Simulation summary

* rhombohedral Pt$_{2}$WO$_{5}$ [R$\bar{3}$m, no. 166]: r2SCAN D$_{calc}$ 8.74 g/cm³, decomposition energy (negative if stable) 248 meV atom⁻¹, cohesive energy (E$_{coh}$) 5.35 eV/atom, total DOS at the Fermi energy 0.27 per eV per atom
* rhombohedral Ni$_{2}$HfO$_{5}$ [R32, no. 155]: r²SCAN+U shear modulus 21 GPa, elastic modulus (E) 59 GPa